{"compound": "tetragonal cerium cobalt germanide CeCoGe3", "space_group": "No. 107", "system": "uniaxial [100] strain of -0.5%", "method": "PBEsol", "softest optical mode frequency at q = 0 (negative if unstable) [1/cm]": 109.5}
{"compound": "tetragonal AgCuZnSiSe4", "space_group": "No. 82", "system": "under biaxial strain of +1% in the (100) plane, other dimensions fixed", "method": "PBEsol", "softest optical mode frequency at q = 0 (negative if unstable) [1/cm]": 46.81}
{"compound": "trigonal Zr2Nb2CN", "space_group": "No. 156", "system": "in the Ta2Nb2CN lattice", "method": "PET-MAD-S 1.6 (machine-learned potential)", "softest optical mode frequency at q = 0 (negative if unstable) [1/cm]": 45.24}
{"compound": "monoclinic TaCoRh intermetallic", "space_group": "No. 12", "system": "under biaxial strain of -1.5% in the (001) plane, other dimensions fixed", "method": "r2SCAN", "softest optical mode frequency at q = 0 (negative if unstable) [1/cm]": 115.7}
{"compound": "MgAgCu2", "space_group": "I-4m2", "method": "PBEsol", "softest optical mode frequency at q = 0 (negative if unstable) [1/cm]": 109.8, "phonon resistivity ρph perpendicular to c at T = 300 K [micro-ohm cm]": 3.718, "e-ph resistivity at 300 K (I ∥ c) [micro-ohm cm]": 3.411, "dimensionless electron–phonon coupling λel-ph": 0.210, "electron mean free path λ (300 K) [nm]": 22.82}
{"compound": "rhombohedral zinc indium tin oxide ZnIn2SnO6", "space_group": "No. 146", "method": "MACE-MPA-0 (machine-learned potential)", "softest optical mode frequency at q = 0 (negative if unstable) [1/cm]": 102.5}
{"compound": "brannerite-type MnV2O6", "space_group": "No. 12", "method": "PBEsol", "softest optical mode frequency at q = 0 (negative if unstable) [1/cm]": 102.9}
{"compound": "hexagonal tungsten carbide W2C3", "space_group": "No. 194", "method": "rVV10", "softest optical mode frequency at q = 0 (negative if unstable) [1/cm]": -225.1}
{"compound": "trigonal In2GaAsSb2", "space_group": "No. 156", "method": "MACE-MPA-0 (machine-learned potential)", "softest optical mode frequency at q = 0 (negative if unstable) [1/cm]": 23.62}
{"compound": "tetragonal InAlPBi", "space_group": "No. 115", "method": "SG4", "softest optical mode frequency at q = 0 (negative if unstable) [1/cm]": 25.82}
{"compound": "hexagonal indium vanadium selenide InVSe2", "space_group": "No. 187", "system": "applied [0001]–[1-100] shear of +2.25%", "method": "PBEsol", "softest optical mode frequency at q = 0 (negative if unstable) [1/cm]": 18.39}
{"compound": "tetragonal RhSn2 intermetallic", "space_group": "No. 140", "system": "under biaxial strain of +3% in the (110) plane, other dimensions fixed", "method": "r2SCAN", "softest optical mode frequency at q = 0 (negative if unstable) [1/cm]": 76.32}
{"compound": "orthorhombic rubidium copper gold carbide Rb2CuAuC4", "space_group": "No. 47", "system": "at a pressure of 1 GPa", "method": "Hartree-Fock+SOC", "softest optical mode frequency at q = 0 (negative if unstable) [1/cm]": 28.52}
{"compound": "monoclinic NiWO4", "system": "under biaxial strain of +2% in the (001) plane, other dimensions fixed", "method": "PBEsol", "remark": "not the ground state", "softest optical mode frequency at q = 0 (negative if unstable) [1/cm]": 90.42}
{"compound": "MnP-type NiSi", "space_group": "Pnma", "system": "+1% biaxial strain in the (100) plane", "method": "PBEsol", "softest optical mode frequency at q = 0 (negative if unstable) [1/cm]": 151.0}
{"compound": "H4NBr phase III", "system": "uniaxial [100] strain of +1.5%", "method": "rVV10", "softest optical mode frequency at q = 0 (negative if unstable) [1/cm]": 73.16}
{"compound": "orthorhombic strontium yttrium silver sulfide SrYAgS3", "space_group": "No. 63", "method": "r2SCAN", "softest optical mode frequency at q = 0 (negative if unstable) [1/cm]": 45.89, "mean high-frequency relative permittivity": 5.799, "zero-frequency electronic refractive index (directional average)": 2.408}
{"compound": "orthorhombic Cu3PS4", "space_group": "No. 31", "method": "PBEsol", "softest optical mode frequency at q = 0 (negative if unstable) [1/cm]": 66.12}
{"compound": "cubic magnesium oxide MgO2", "space_group": "No. 205", "system": "uniaxial [001] strain of +3%", "method": "PBEsol", "softest optical mode frequency at q = 0 (negative if unstable) [1/cm]": 209.8}
{"compound": "Ga2Al3P3As2", "space_group": "R3m", "system": "+0.5% biaxial strain in the (0001) plane", "method": "PBEsol", "softest optical mode frequency at q = 0 (negative if unstable) [1/cm]": 49.44}
{"compound": "Au2SiTe3", "space_group": "Cmc21", "method": "r2SCAN+D3(BJ)", "softest optical mode frequency at q = 0 (negative if unstable) [1/cm]": 17.07}
{"compound": "CrB-type YSi", "space_group": "Cmcm", "system": "-1.6% uniaxial strain along [100]", "method": "PBEsol", "softest optical mode frequency at q = 0 (negative if unstable) [1/cm]": 154.6}
{"compound": "orthorhombic CsRbSbF5", "space_group": "No. 38", "system": "under biaxial strain of +1.6% in the (100) plane, other dimensions fixed", "method": "r2SCAN", "softest optical mode frequency at q = 0 (negative if unstable) [1/cm]": 27.98, "mean high-frequency relative permittivity": 2.317, "zero-frequency electronic refractive index (directional average)": 1.522}
{"compound": "C54 TiSi2", "space_group": "Fddd", "system": "-1.2% biaxial strain in the (001) plane", "method": "MACE-MPA-0 (machine-learned potential)", "softest optical mode frequency at q = 0 (negative if unstable) [1/cm]": 183.7}
{"compound": "Ca2O2Cl3", "space_group": "C2/m", "method": "HSE06", "softest optical mode frequency at q = 0 (negative if unstable) [1/cm]": 82.88}
{"compound": "rhombohedral lanthanum bromide LaBr2", "space_group": "No. 160", "system": "under biaxial strain of +2.4% in the (0001) plane, other dimensions fixed", "method": "rVV10", "softest optical mode frequency at q = 0 (negative if unstable) [1/cm]": 84.20}
{"compound": "SrZrP2O8", "space_group": "P-3m1", "method": "LDA", "softest optical mode frequency at q = 0 (negative if unstable) [1/cm]": -58.89}
{"compound": "tetragonal yttrium niobium vanadium silicide Y4NbV3Si4", "space_group": "No. 121", "system": "in the Sc4NbV3Si4 lattice", "method": "r2SCAN", "softest optical mode frequency at q = 0 (negative if unstable) [1/cm]": 132.2}
{"compound": "tetragonal magnesium palladium hydride Mg2PdH4", "space_group": "No. 139", "method": "PET-MAD-S 1.6 (machine-learned potential)", "softest optical mode frequency at q = 0 (negative if unstable) [1/cm]": 134.2}
{"compound": "rhombohedral TiSiC2", "space_group": "No. 160", "method": "r2SCAN", "softest optical mode frequency at q = 0 (negative if unstable) [1/cm]": 78.76, "mean high-frequency relative permittivity": 12.05, "zero-frequency electronic refractive index (directional average)": 3.471}
{"compound": "La2FeZnO6", "space_group": "R-3", "system": "at 5 GPa", "method": "PBEsol", "softest optical mode frequency at q = 0 (negative if unstable) [1/cm]": 63.47}
{"compound": "tetragonal hafnium palladium copper germanide HfPdCuGe2", "space_group": "No. 119", "method": "HSE06", "softest optical mode frequency at q = 0 (negative if unstable) [1/cm]": 91.55}